{"compound": "AuBi₈Ni₃", "space_group": "R-3", "system": "(0001) surface, 3.7 Å thick", "method": "HISS", "remark": "doubtful: it includes the strain energy of another functional's geometry", "surface formation energy [J/m²]": 0.4}
{"compound": "AsPd₈Zn₂", "space_group": "Immm", "system": "(001) surface, 13.2 Å thick", "method": "HSE06", "calculated bandgap [eV]": 0.0}
{"compound": "Cu₃DyFe₄O₁₂", "space_group": "Im-3", "method": "HSE06", "remark": "doubtful: the run may have ended in a false, metastable or unconverged electronic or spin state", "near-Fermi-level density of states (DOS, window half-width ≈ 0.4 eV) [states/eV per atom]": 0.213, "near-EF spin polarization [%]": -100}
{"compound": "C₆Si₅Sn", "space_group": "P-4m2", "system": "neutral Sn vacancy (V_{Sn}), vs. pure elements, 48 atoms/cell", "method": "r2SCAN", "formation enthalpy [eV]": 4.5}